Calculations on thermal ALD of Ni2Si on Ni-terminated δ-Ni2Si(100) (axes b < a < c) from NiCp2, then SiH2I2 (doses: 10 Pa for 2 s then 100 Pa for 10 s, with 5 s purges) with a mean-field microkinetic model on optB88-vdW//rev-vdW-DF2 (worse than guessing on published processes) (remark: this model missed its lab check; the model has no sink for the precursor's carbon, so any that stays limits growth; some by-products' volatility is assumed; saturation is unsure, as dense layers rebuild the surface; no growth of Ni2Si, with solid SiC favoured; that may be false, as this functional puts deposition too far uphill) yield a net Ni growth per cycle (100 °C) of 0.00 atoms/nm² and a net Si growth per cycle (100 °C) of 0.00 atoms/nm². With a mean-field microkinetic model on r2SCAN+rVV10//rev-vdW-DF2 (worse than guessing on published processes), we obtain for thermal ALD of NiSi on Ni/Si-terminated NiSi(111) from NiCp2, then SiH4, then H2 (doses: 10 Pa for 2 s then 100 Pa for 10 s then 100 Pa for 10 s, with 5 s purges) (remark: this model missed its lab check; the model has no sink for the precursor's carbon, so any that stays limits growth; no growth of NiSi, with solid SiC favoured; that may be false, as this functional puts deposition too far uphill) a net Ni growth per cycle (300 °C) of 0.0060 atoms/nm², a net Si growth per cycle (300 °C) of 0.012 atoms/nm², a net Ni growth per cycle (400 °C) of 0.061 atoms/nm² and a net Si growth per cycle (400 °C) of 0.12 atoms/nm².